| Compound | Space group | Functional | Energy of formation [eV per atom] |
|---|---|---|---|
| K₃Ce₃InS₈ | R-3m, No. 166 | r2SCAN+rVV10 | -1.82 |
| CrRhCl6 | C2 | r2SCAN+U+rVV10 | -1.14 |
| CaPdPt₂O₆ | Cmmm, No. 65 | r2SCAN | -1.25 |
| MgMoPd₆ | P4/mmm, No. 123 | r2SCAN | -0.29 |
| Zr₂V₄Ga₃C₃ | C2/c, No. 15 | r2SCAN | -0.72 |
| Ag6SnSb | Pmm2 | r2SCAN | 0.03 |
| C14H20N2O2S | P-1 | r2SCAN+rVV10 | -0.08 |
| BaPd₂F₆ | I4/mmm, No. 139 | r2SCAN | -2.28 |
| K₃Cu₂HgF₉ | C2, No. 5 | r2SCAN+U | -2.32 |
| NaBaYWO₆ | F-43m, No. 216 | r2SCAN | -2.93 |
| La₄CoCu₃ | Pmm2, No. 25 | r2SCAN | -0.08 |
| Ba₃Pt₇Sn₂ | R-3m, No. 166 | r2SCAN | -0.75 |